Simulation summary

freestanding ZrO2 membrane with (101) faces and 8 cation layers, derived from the polar oIII polymorph (Pca2_1), polar axis along c, 1 O replaced by NH on each surface per 37 Å² cell | r2SCAN+rVV10 (remark: not checked against measurements; it may have no barrier to the lower form; sensitive to the arrangement of H; only metastable; the k-mesh can miss a band edge) | electron affinity from the bulk CBM at the positive polar surface: 1.05 eV | bulk-based EA of the negatively polarized surface: 3.32 eV
freestanding HfO2 membrane with (101) faces and 8 cation layers, derived from the polar oIII polymorph (Pca2_1), polar axis [001], F-substituted surfaces, 3 O per 36 Å² on each face exchanged for 2 F apiece | one-shot HSE06 on r2SCAN+rVV10 orbitals and geometries (remark: not checked against measurements; it may have no barrier to the lower form; only metastable; the k-mesh can miss a band edge) | electron affinity from the bulk CBM at the positive polar surface: 3.48 eV | bulk-based EA of the negatively polarized surface: 5.07 eV
isolated slab of 6 cation layers cleaved from bulk rutile TiO2 (P42/mnm) along the (101) plane, 2×1 slab, coverage of 5 HF per 50 Å² on each face | one-shot HSE06 on r2SCAN+rVV10 orbitals and geometries (remark: not checked against measurements; some molecules are loosely bound and turn easily; sensitive to the arrangement of H; one-shot gaps come out too wide in this compound; the k-mesh can miss a band edge) | E_ea relative to the bulk conduction-band edge (mean of both sides): 4.49 eV
isolated slab with 2 metal-atom layers built from bulk P21/c Hf0.5Zr0.5O2 in the (111) orientation, Hf and Zr ordered on alternating planes, unpassivated | one-shot HSE06 on r2SCAN+rVV10 orbitals and geometries (remark: not checked against measurements; the k-mesh can miss a band edge) | E_ea relative to the bulk conduction-band edge (mean of both sides): 2.55 eV